DFT results

| Compound | Space group | Functional | Formation energy per atom [eV/atom] |
|---|---|---|---|
| manganese niobium sulfide (MnNb$_{3}$S$_{6}$) | P6$_{3}$22, hexagonal | DFT (r2SCAN) | -1.32 |